Calculated properties

At the r2SCAN meta-GGA level, Ca₃Mg₂Sn₄ (C2/m) shows a mean imaginary part of the interband dielectric function from 800 to 2500 nm of 10.